We ran r2SCAN+rVV10 on polar orthorhombic (Pca21) ZrO2 with Be on 3.12% of the cation sites and compensating vacancies on 1.56% of the O sites (clamped to the polar phase's (001) plane at -2% biaxial strain, in its own lowest orientation, one quasi-random Zr31BeO63 cell) and found that its effective number of nearest neighbors of Be is 3.0, its average first-shell bond length of Be is 1.559 Å, its effective number of nearest neighbors of Zr is 6.6, its average first-shell bond length of Zr is 2.141 Å, its effective number of nearest neighbors of O is 3.3 and its average first-shell bond length of O is 2.115 Å.